Simulation summary

Q: What does ωB97X-D3(BJ) give for gaseous Al(O2CH)3⁺ (doublet, rearranged, cation of: tris(formato)aluminium)?
A: The shortest Al-O distance is 1.845 Å.

Task: estimate the scalar-relativistic r²SCAN result for the He + Sn system (two neutral atoms in free space) (lowest of the calculated electronic states).
Answer: highest occupied orbital energy (2.4 Å apart) -4.37 eV and highest occupied orbital energy (2.6 Å apart) -4.38 eV

Q: What does RPBE give for diffusion of the interstitial C in bulk θ-CuAl2 (remark: not checked against measurements)?
A: The migration barrier is 0.78 eV.

Task: estimate the rev-vdW-DF2 result for Mo(CO)₆ on the (321) surface of molybdenum (remark: some starts fell apart, so it may be short-lived).
Answer: zero-point energy change on adsorption -0.15 eV, net Bader charge on the adsorbate -3.88 e, work function change on adsorption (one adsorbate per 1.67 nm²) 0.47 eV and highest harmonic wavenumber of the adsorbate 2020 cm-1

Task: estimate the HISS result for the Cuᵢ defect in baddeleyite-type HfO₂ (net magnetization 0 μB (q = +3), 1 μB (q = +2)) (remark: the host also self-traps holes; such values missed their lab check).
Answer: vertical photoionization energy (hole release from charge +3) 2.10 eV

Q: What does HSE06 on r²SCAN geometries give for substitutional Mg on the Ga site at a pure-screw threading dislocation (b = c) in GaN (P6₃mc, #186) (pure screw, b = [0001] along its own line, minimum-energy core found, single defect in a cell 10.4 Å long along the line) (remark: the same calculation in r2SCAN missed its lab check in Si)?
A: The binding energy to the dislocation (positive if they attract, Fermi level 1.36 eV above the valence band) is 1.11 eV and the binding energy to the dislocation (positive if they attract, Fermi level 3.07 eV above the valence band) is 0.73 eV.

Task: estimate the r²SCAN + Landauer transport result for Co_Mo at the (112)[11̄0] STGB in C11b MoSi₂ (solute concentration per unit boundary area: 2.44 nm⁻²) (remark: this method missed its lab check on pure metals' clean boundaries; the functionals differ widely on the added resistance; may not be converged; sensitive to the cell, as the crystal has few channels).
Answer: specific resistance added to the clean boundary's 1.2 fΩ m², specific resistance 16.1 fΩ m², mean electron reflection probability 67.6 % and Landauer conductance per area 0.04209 ×10¹⁵ S/m²

Task: estimate the HSE06 on r²SCAN geometries result for an O atom (bonded to 3 In and 1 Zn at 2.02 to 2.16 Å) in amorphous InGaZnO4 of low density (4.75 g/cm³) (defect-free, quenched sample 6) (remark: such values missed their lab check; a learned potential made the glass; the sign means little, as η is near 1).
Answer: quadrupole coupling C_Q of ¹⁷O -1.84 MHz

Task: estimate the RPBE//r²SCAN+rVV10 result for the reaction Mg(PMe3)2* + 2 Cl* → Mg vacancy + MgCl2(PMe3)2(g) at a top Mg atom (originally bonded to 5 Cl) on MgCl₂(101̄4) (1.56 nm² surface cell) (remark: not checked against measurements; a state may be metastable).
Answer: desorption energy of the etch product 0.25 eV

Task: estimate the LAK + Landauer transport result for the N-terminated rock-salt TaN(111) / C54 TiSi2(001) junction (bottom-to-top sequence, commensurate at 7:3 surface unit cells, largest strain 0.3%, close-packed rows of consecutive crystals misoriented by 18°, indexed with a < b < c) (remark: the same calculation in r2SCAN missed its lab check on sharp joins of pure metals; an idealized interface).
Answer: specific resistance 3.52 fΩ m², mean electron reflection probability (incident from the lower TaN) 87.5 %, mean electron reflection probability (incident from the upper TiSi2) 61.3 % and Landauer conductance per area 0.2110 ×10¹⁵ S/m²

Task: estimate the rev-vdW-DF2 result for atomic F on the Si-terminated C54-TiSi2(111) surface (axes a < b < c, 1.5 F atoms/nm², most stable site) (remark: the clean surface is partly reconstructed).
Answer: largest displacement of a host atom 0.30 Å and strain energy of the host lattice 0.16 eV

Task: estimate the HSE06 on r²SCAN+rVV10 geometries result for Lu-doped layered hexagonal GaN (16.7% of cation sites, layers held flat) (σ = 0, single SQS configuration, Ga₄₀Lu₈N₄₈) (remark: not checked against measurements).
Answer: highest filled level relative to the wurtzite phase's (aligned at the anions) 0.76 eV and lowest empty level relative to the wurtzite phase's (aligned at the anions) -0.09 eV

Task: estimate the DFT-LDA result for HfO₂ (polar orthorhombic Pca2₁) doped with Bi on 6.25% of the cation sublattice and charge-balanced by vacancies on 1.56% of O sites (zero stress, single Hf₃₀Bi₂O₆₃ SQS, homogeneous polarization switching via the tetragonal phase) (remark: the same calculation in r2SCAN+rVV10 missed its lab check; the tetragonal structure is distorted; real films switch at far lower fields).
Answer: intrinsic coercive field from the path's steepest slope (forward) 16.8 MV/cm and intrinsic coercive field from the path's steepest slope (backward) 11.6 MV/cm

Task: estimate the a mean-field microkinetic model on rev-vdW-DF2 (worse than guessing on published processes) result for the Pt(CH₃)₂(CO)₂–purge–SiH₄–purge sequence for thermal ALD of PtSi on the Si-terminated PtSi(011) substrate (lattice constants b < a < c) (doses: 10 Pa for 2 s then 100 Pa for 10 s, with 5 s purges) (remark: this model missed its lab check; growth from the precursor alone may be false; the model has no sink for the precursor's carbon, so any that stays limits growth; saturation is unsure, as dense layers rebuild the surface; no growth of PtSi, with solid SiC favoured; that may be false, as this functional puts deposition too far uphill; not yet steady).
Answer: net Pt growth per cycle (100 °C) 0.00 atoms/nm² and net Si growth per cycle (100 °C) 0.00 atoms/nm²

Task: estimate the HSE06 on r²SCAN geometries result for a Ga atom (bonded to 5 O; 2.71 Å from the defect) at interstitial H (charge -1; as a hydroxyl; nearest metals In at 2.4 Å, In at 2.6 Å, In at 2.6 Å, Ga at 2.7 Å and In at 3.0 Å) in amorphous In-Ga-Zn-O (In:Ga:Zn = 5:1:3) (remark: such values missed their lab check; a learned potential made the glass; the structure isn't a minimum in HSE06; it may ionize in a larger cell; metals trap two of the electrons, and in HSE06 such forms are almost never as stable as charge +1).
Answer: quadrupole coupling C_Q of ⁷¹Ga -20.4 MHz

Task: estimate the ωB97M-V//PBE0-D3(BJ) result for the gas-phase reaction In(OiPr) → In + OiPr (remark: not checked against measurements; spin-orbit coupling is treated only roughly).
Answer: bond dissociation enthalpy at 298 K 334.7 kJ/mol, Gibbs energy of reaction at 298 K and 1 bar 301 kJ/mol, Gibbs energy of reaction at 500 K and 1 bar 276 kJ/mol and Gibbs energy of reaction at 700 K and 1 bar 250 kJ/mol